Calculated properties

Co-Ni-Al compound CoNiAl₃ (space group Imm2), -0.5% biaxial strain in the (100) plane; DFT-PBEsol; volume: 12.9 Å³/atom